Computed values

We ran DFT (r2SCAN) on Os4CoWSc2B2 (P2/m, no. 10) and found that its ρ is 13.92 g cm⁻³, its E_hull (compound itself excluded from the hull) is 51 meV/atom, its atomisation energy per atom is 7.00 eV per atom and its DOS at E_F is 0.41 per eV per atom.

When WInFeO6 (P312, no. 149) is calculated with r²SCAN+U, the ρ is 7.20 g cm⁻³ and the E_hull (compound itself excluded from the hull) is 32 meV/atom.

When Mn5Al2Si3 (P4/mmm) is calculated with DFT (r2SCAN), the ρ is 5.48 g cm⁻³, the E_hull (compound itself excluded from the hull) is 106 meV/atom, the atomisation energy per atom is 3.98 eV per atom and the DOS at E_F is 0.38 per eV per atom.

We ran DFT (r2SCAN) on Fe3Ge (Pm-3m, no. 221) and found that its ρ is 8.11 g cm⁻³, its E_hull (compound itself excluded from the hull) is -17 meV/atom, its atomisation energy per atom is 4.54 eV per atom and its DOS at E_F is 0.35 per eV per atom.

When ScNbO4 (P21212) is calculated with DFT (r2SCAN), the ρ is 4.78 g cm⁻³ and the atomisation energy per atom is 6.94 eV per atom.

We ran DFT (r2SCAN) on MoGaZn2O5 (P3m1, no. 156) and found that its ρ is 6.09 g cm⁻³, its E_hull (compound itself excluded from the hull) is 107 meV/atom and its atomisation energy per atom is 4.61 eV per atom.

When Ir3Cr2Ti (P2/c, no. 13) is calculated with DFT (r2SCAN), the ρ is 14.34 g cm⁻³, the E_hull (compound itself excluded from the hull) is 41 meV/atom, the atomisation energy per atom is 5.99 eV per atom and the DOS at E_F is 0.71 per eV per atom.

When InC2 (Immm, no. 71) is calculated with r²SCAN+rVV10, the ρ is 4.56 g cm⁻³, the E_hull (compound itself excluded from the hull) is 229 meV/atom, the atomisation energy per atom is 5.79 eV per atom and the DOS at E_F is 0.16 per eV per atom.